Simulation summary

When the step edge parallel to [0001] between (10-10) terraces of hexagonal Co [P63/mmc] (monolayer-high step on the unreconstructed (2-1-10) vicinal surface, 3.7 Å wide terraces with closely spaced top two planes, PBEsol minimum-energy edge termination with 7-fold coordinated Co as its least coordinated atom) is calculated with LDA on rescaled PBEsol geometries (remark: the same calculation in r2SCAN+rVV10 missed its lab check), the step energy per repeat unit along the edge is 713 meV and the step energy per unit length is 182.0 meV/Å.